Calculated properties

[r2SCAN] Sc3Sr on amorphous HfO2 (remark: a learned potential made the glass; this method failed a lab check: effective work function on HfO₂): effective work function (EWF) = 3.219 eV
[r2SCAN+rVV10 with HSE06 band edges] SrO-ended strontium titanate (001) with a lead (001) overlayer: n-type Schottky barrier height = 1.50 eV
[r2SCAN+rVV10 with HSE06 band edges] vanadium disulfide/indium monoselenide monolayer contact (remark: this method failed a lab check: a barrier's change between two contacts, against spectra): n-type Schottky barrier height = 1.352 eV, p-type Schottky barrier height = 1.06 eV
[r2SCAN+rVV10] Sb(0001) on TaN(10−11) (ε-TaN structure): work of separation W_sep = 1.15 J m-2, W_adh (upper limit 2 × metal surface energy) = 0.60 J m-2, wetting angle = 0 deg, interfacial distance = 2.00 angstrom
[r2SCAN with HSE06 band edges] Nb3Pt/indium phosphide (001) contact (remark: this method failed its lab check): n-type Schottky barrier height = 0.33 eV, p-type Schottky barrier height = 1.00 eV
[r2SCAN with HSE06 band edges] yttrium diboride/SiGe (001) contact (remark: this method failed its lab check): n-type Schottky barrier height = 0.46 eV, p-type Schottky barrier height = 0.57 eV
[r2SCAN+rVV10] hexagonal Sc5Ge3 (10-10) on top of tetragonal tin (100): work of separation W_sep = 2.09 J m-2, closest atomic contact across the interface = 2.93 angstrom, V_CPD = -0.94 eV
[r2SCAN+rVV10] PdCoO2 (01−11) with an iron (110) overlayer: work of separation W_sep = 3.07 J m-2, W_adh (upper limit 2 × metal surface energy) = 3.07 J m-2, wetting angle = 85 deg, interfacial distance = 1.33 angstrom